Computed values

Compound & Symmetry & Case & Theory & Remark & Surface energy σ [J/m²] \\
\hline
Ti$_{4}$InGeC$_{2}$(11-20) slab & P-6m2 & t$_{film}$ = 6.2 Å & HISS & doubtful: it includes the strain energy of another functional's geometry & 2.48 \\